First-principles data

crystal & space group & system & functional & minimum distance between the two chlorine atoms [Å] \\
\hline
Nb$_2$Sn$_2$S$_5$ClSe$_2$ & Cm & pair in the close arrangement & PBE+D3(BJ) & 3.307 \\